triclinic TaNbAs2P2 [P-1] by LC-ωPBE -> energy of mixing ΔE_mix (reference states: NbAsP and TaAsP, both in space group C2/m) -0.621 meV/atom